ωB97X-D3(BJ) run on gaseous TaCl5, name: tantalum pentachloride finished: minimum center–ligand bond length r(Ta–Cl) = 2.267 Å, longest center-to-ligand Ta–Cl distance = 2.312 Å, smallest angle between two Ta–Cl bonds at the same Ta atom = 90 °, widest angle at tantalum between two Ta–Cl bonds = 180 °
ωB97X-D3(BJ) run on gaseous TaCl3(OEt)⁻, singlet, anion of: trichloro(ethoxo)tantalum finished: minimum center–ligand bond length r(Ta–Cl) = 2.366 Å, longest center-to-ligand Ta–Cl distance = 2.397 Å, Ta–O interatomic distance = 1.885 Å, smallest angle between two Ta–Cl bonds at the same Ta atom = 88 °, widest angle at tantalum between two Ta–Cl bonds = 178 °, smallest ∠(Cl–Ta–O) = 87 °
ωB97X-D3(BJ) run on gaseous TaCl2Br3⁻, doublet, anion of: tribromodichlorotantalum finished: minimum center–ligand bond length r(Ta–Cl) = 2.312 Å, longest center-to-ligand Ta–Cl distance = 2.394 Å, minimum center–ligand bond length r(Ta–Br) = 2.478 Å, longest center-to-ligand Ta–Br distance = 2.552 Å, smallest angle between two Ta–Br bonds at the same Ta atom = 90 °, widest angle at tantalum between two Ta–Br bonds = 115 °
ωB97X-D3(BJ) run on gaseous TaCl4(OCH2CF3)⁺, doublet, rearranged, cation of: tetrachloro(2,2,2-trifluoroethoxo)tantalum finished: closest Ta-Cl distance = 2.210 Å, Ta–O interatomic distance = 1.840 Å